Simulation summary

Calculations on interstitial Ti in monoclinic HfO2 (P21/c) (charge +3, spin 1/2, about C1 symmetry) with DFT-HSE06 yield a total hafnium spin population of 0.11 electrons, a total oxygen spin population of 0.15 electrons and a total titanium spin population of 0.75 electrons. Calculations on a C atom (in a molecule with no bond to the surface; bonded to 3 H and C) of intact adsorbed Si(nPr)(OMe)3 on amorphous SiO2 with 4.1 Si-CH3 groups/nm² (adsorbed at an areal density of 0.69/nm²) with r²SCAN on r²SCAN+rVV10 geometries (remark: one small patch, and a learned potential made the glass) yield a ground-state QTAIM charge of C of 0.01 e, a Bader charge on C in the core-hole state, including the charge of the hole of -1.11 e and a Bader electrons gained by the adsorbate upon core-hole creation (overestimates the charge transfer) of 0.04. Calculations on a Ga atom (bonded to 4 O; 3.28 Å from the defect) at interstitial H (charge +1; as a hydroxyl; nearest metals Ga at 2.4 Å, In at 2.7 Å, Ga at 3.3 Å, Zn at 3.5 Å and Ga at 3.7 Å) in low-density amorphous InGaZnO4 (4.75 g/cm³) with DFT-r2SCAN (remark: such values missed their lab check; a learned potential made the glass) yield a gallium-71 quadrupolar coupling C_Q of -8.5 MHz and an EFG asymmetry parameter η of 0.75. Calculations on the gas-phase reaction ZnMe(NEtMe) → ZnHMe + MeN=CHMe with ωB97M-V//PBE0-D3(BJ) (remark: not checked against measurements) yield a single-step enthalpy barrier at 298 K of 167.9 kJ/mol, a Gibbs free energy of activation at 298 K and 1 bar (one step) of 168 kJ/mol, a Gibbs free energy of activation at 500 K and 1 bar (one step) of 168 kJ/mol and a Gibbs free energy of activation at 700 K and 1 bar (one step) of 167 kJ/mol. With ωB97M-V//ωB97X-D3(BJ), we obtain for gaseous Y(EtCp)3 (name: tris(ethylcyclopentadienyl)yttrium) a C 2p character of the vertically ionized orbital of 98 % and a hole-orbital RMS radius (vertical ionisation) of 2.9 Å. Calculations on hcp Ru(10-11) with one adsorbed C atom per cell (cut with its top layer 0.34 Å above the next, 105 Å² surface cell) with PBEsol + Boltzmann transport (remark: the same calculation in r2SCAN missed its lab check) yield a drift-momentum loss fraction 1 − p on electron scattering (specular = 0) of 0.635, a resistivity size-effect coefficient per surface, Δρ × t, thick-film limit, average over current directions of 5.75 μΩ cm nm, a one surface's contribution to (ρ − ρ_0)d in a thick film with current along [1-210] of 5.44 μΩ cm nm, a one surface's contribution to (ρ − ρ_0)d in a thick film with current along [10-1-2] of 6.06 μΩ cm nm, a σ_diff per defect of 12.2 Å² and a surface-defect resistivity increase times thickness, referred to the clean surface, per 1 nm⁻² of defects of 1.11 μΩ cm nm. With r²SCAN with HSE06 band edges, we obtain for the point defect C_O in β-Ga2O3 (4i lattice site, nearest-neighbour shell of 3 Ga atoms, mean separation 1.87 Å) (remark: a charge may not be stable) a ZPL of the conduction-band-to-defect transition (initial charge state +1) of 2.24 eV, a reorganisation energy λ for electron capture by a centre of charge +1 of 1.38 eV, a ⟨ħω⟩ (e⁻ capture, initial q = +1) of 78 meV, a Huang–Rhys factor S (lower bound, electron capture, q = +1) of 17.9, a classical barrier height E_b for radiationless electron capture at defect charge +1 of 0.13 eV and a 300 K emission peak width (FWHM) for capture of a CBM electron by the +1 charge state of 0.81 eV. With DFT-PBEsol, we obtain for the point defect C_i in Pd2Al3 intermetallic (P-3m1) (remark: not checked against measurements) a defect formation energy relative to the lowest-energy C site at the Pd-rich limit where a native defect becomes spontaneous of 0.00 eV, a defect formation energy relative to the lowest-energy C site at the Al-rich limit where a native defect becomes spontaneous of 0.90 eV and a defect formation energy relative to the lowest-energy C site, with chemical potentials halfway between their extremes of 0.44 eV. With LAK + Boltzmann transport with a constant relaxation time, we obtain for Pd5HgAs (palladium mercury arsenide) (P4/mmm) (r2SCAN lattice parameters and atomic positions) (remark: the same calculation in r2SCAN missed its lab check on Hall coefficients for a constant mean free path; a component's sign depends on the scattering that is assumed) an ordinary low-field Hall coefficient R_H for B ∥ a at 295 K (negative for electrons) of 0.774 ×10⁻¹⁰ m³/C, a normal Hall coefficient at 295 K in a weak magnetic field parallel to c (negative for n-type conduction) of -0.456 ×10⁻¹⁰ m³/C and an ordinary Hall coefficient R_0 in the weak-field limit at 295 K, averaged over directions (negative for electron-like carriers) of 0.364 ×10⁻¹⁰ m³/C. With HSE06 on r²SCAN+rVV10 geometries, we obtain for layered hexagonal ZnO, held flat, with Ti substituted on 2.08% of cation sites and 2.08% of cation sites left vacant for charge compensation (fully relaxed, single Zn46TiO48 SQS) (remark: not checked against measurements) a valence band top measured from that of the wurtzite phase, using anion alignment of -0.02 eV and a lowest unoccupied level relative to that of the wurtzite phase, aligned at the anions of 0.04 eV. Calculations on O vacancy in amorphous Al2O3 stack with Ru(0001) electrodes (distance to the outermost electrode plane 7.5 Å, interface 2, in am-Al2O3, coordination 3 Al, sheet density 10.5×10¹³ cm⁻²) with DFT-HSE06 (remark: one site in one model; run without spin) yield a number of electrons transferred from the defect to the electrode (Bader) of 1.43 and a d_min(Al–Al) across the vacancy of 3.50 Å. With r²SCAN+rVV10//rev-vdW-DF2, we obtain for a N(CH3)3 adsorbate on γ-phase TiAl(110) with Al termination (remark: the same calculation in rev-vdW-DF2 missed its lab check; the slab's lower magnetic state isn't used) an adsorption energy (negative values indicate binding) of -1.15 eV and a ΔE_form with CH4, NH3 and H2 gases as the energy reference of 1.81 eV. With DFT-r2SCAN, we obtain for the point defect Ta_Ga in CuAu-ordered Ga0.5Al0.5As (alloy with an ordered atomic arrangement) a nearest-neighbour Ta–As distance, charge state +2 of 2.49 Å, an off-center distance of the Ta dopant, charge state +2 of 0.03 Å, a nearest-neighbour Ta–As distance, charge state +1 of 2.51 Å, an off-center distance of the Ta dopant, charge state +1 of 0.02 Å, a nearest-neighbour Ta–As distance, charge state 0 of 2.54 Å and an off-center distance of the Ta dopant, charge state 0 of 0.02 Å. Calculations on the reaction [C6H6N]* + MoO2Cl2 → Cl* + [C6H6N]MoO2Cl at a full inhibitor layer of aniline (bound by aniline + OH* → C6H6N* + H2O; 2.7 per nm²) on amorphous MoO3 with 4.1 OH/nm² (model of the native oxide on Mo) (supercell area 1.46 nm², p_gas = 10 Pa) with transition-state theory on HSE06-D3(BJ)//r²SCAN+rVV10 (remark: not checked against measurements; an unconfirmed saddle; its electronic state is in doubt; one patch of a glass that a learned potential made; with estimated vibrations) yield a log10 of the first-order rate constant for reaction of the adsorbed species, in s⁻¹, at 400 °C of 3.8. Calculations on gaseous Ni(allyl)⁻ (triplet, anion of: (allyl)nickel) with ωB97X-D3(BJ) yield a Hirshfeld charge on Ni of -0.41 e, an allyl Hirshfeld charge of -0.59 e, a Hirshfeld spin population on the Ni atom of 1.77 and a Hirshfeld spin population on the allyl ligand of 0.23. With CCSD(T)//ωB97X-D3(BJ), we obtain for the electron-impact fragmentation of CF3CF2CH3 gas into the cation CH3CF2CF2⁺ and the atomic anion F⁻ (parent molecule: 1,1,1,2,2-pentafluoropropane) (remark: not checked against measurements) a 0 K thermochemical threshold energy of 10.63 eV. With RPBE//rev-vdW-DF2, we obtain for CCC adsorbed on Ni(111) (remark: the same calculation in rev-vdW-DF2 missed its lab check) an E_f (vs. CH4(g), H2(g)) of 6.31 eV. With CCSD(T)//ωB97X-D3(BJ), we obtain for dissociative electron attachment to gas-phase VOF yielding VF⁻ + O (remark: not checked against measurements; some of this molecule's thresholds have a large triples correction) a 0 K thermochemical threshold energy of 5.63 eV. Calculations on the gas-phase oxidative addition Ir(acac)(CO)2 + CH3OH → IrH(CH3O)(acac)(CO)2 (acac: acetylacetonate) with transition-state theory with Eckart tunneling on PW6B95-D3(BJ)//ωB97X-D3(BJ) (remark: the same calculation in ωB97M-V missed its lab check on rates; may be far slower at low pressure) yield a log10 k at 100 °C (high-pressure limit, k in cm³ molecule⁻¹ s⁻¹) of -38.9, a log10 k at 200 °C (high-pressure limit, k in cm³ molecule⁻¹ s⁻¹) of -33.8, a log10 k at 300 °C (high-pressure limit, k in cm³ molecule⁻¹ s⁻¹) of -30.3 and a log10 k at 400 °C (high-pressure limit, k in cm³ molecule⁻¹ s⁻¹) of -27.9. Calculations on the aqueous conversion of [Cu(C7H6N2)(OH)(H2O)4]⁺ (octahedral, doublet, ligand bound by 1 ring N, protonated at ring N) to [Cu(C7H6N2)(OH)(H2O)2]⁺ (square planar, doublet, ligand bound by 1 ring N, protonated at ring N) (balanced by liquid water; ligand, in any protonation state: benzimidazole) with ωB97M-V/SMD//B3LYP-D4 with no outer waters (remark: not checked against measurements) yield a standard ΔG at 25 °C of -0.1 kJ/mol. Calculations on the point defect Os_Si in β-Si3N4 (net magnetization 1 μB (q = -1), 0 μB (q = -2), metastable geometry for q = -2) with DFT-r2SCAN (remark: one charge is never the lowest (negative U); a lower electronic state was found; this method missed its lab check) yield a double acceptor level (-/2-) above E_v of 4.00 eV and a double acceptor level (-/2-) below E_c of 0.99 eV. Calculations on Co(CO) on Co(0001) with rev-vdW-DF2 yield a total net Bader charge summed over the adsorbate atoms of -0.35 e, a Δφ on adsorption at 0.85 nm² per adsorbate of -0.15 eV and a highest harmonic wavenumber of the adsorbate of 1434 1/cm. With transition-state theory on ωB97M-V//r²SCAN+rVV10, we obtain for the reaction [C5H7O2]* + MoO2Cl2 → Cl* + [C5H7O2]MoO2Cl* at a full inhibitor layer of acetylacetone (enol) (bound by Hacac + OH* → C5H7O2* + H2O; 2.0 per nm²) on amorphous TiO2 with 4.1 OH per nm² (1.46 nm² cell, gas at 10 Pa) (remark: not checked against measurements; from a constrained structure, not a true saddle; in the adsorbed product the ligand only bridges to the surface; one patch of a glass that a learned potential made; the constraint may raise the top; the product can fall back, so it assumes a further step that takes 1 s; the top lies beyond the product, and no barrier on the way was located; with estimated vibrations) a base-10 logarithm of the per-site net rate in s⁻¹ at 550 °C, assuming no competing reactions of -7.6. Calculations on the point defect C_Hf in ordered Hf0.5Zr0.5O2 (Cmmm) with DD-RSH-CAM (remark: a further charge may be stable; the carriers may be the host's own; a charge may not be stable) yield a highest stable charge q of 4 e.